## CuAu2BiSe4 in I-42m
GGA-PBEsol results
electronic density of states near the Fermi level (within about 0.4 eV): 0.582 states/eV per atom
G_Hill: 9.90 GPa
Young's modulus (Voigt–Reuss–Hill average): 28.31 GPa
single-crystal elastic constant C11: 76.98 GPa
single-crystal elastic constant C12: 64.67 GPa
single-crystal elastic constant C13: 62.50 GPa

## HfRb2Cl2I4 in #12
HSE results
remark: without LO-TO splitting
maximum zone-center phonon frequency (no LO-TO splitting): 287 1/cm

## ZnMgTe2 in #160
MACE-MPA-0 (machine-learned potential) results
mean atomic volume: 32.2 Å3/atom

## AlCs2Br5 in #123
PET-MAD-S 1.6 (machine-learned potential) results
B0: 11 GPa

## AlAgMg2Se4 in #121, (001) in-plane biaxial strain of +2.4%
BEEF-vdW results
mean atomic volume: 26.8 Å3/atom

## Zn4SrBa in #191, in the unit cell of BaSrAu4
r²SCAN results
(ρλ)_c: 20.90 10⁻¹⁶ Ω m²

## Ga2Al3As5 in Cm, -2.4% uniaxial strain along [100], other dimensions held
HSE results
lowest q = 0 optical phonon frequency ν_opt (minus sign if imaginary): 74.71 1/cm

## Al2SrBa2As4 in #12, in the unit cell of Ba2CaAl2As4
sX-LDA results
theoretical Eg^dir: 0.496 eV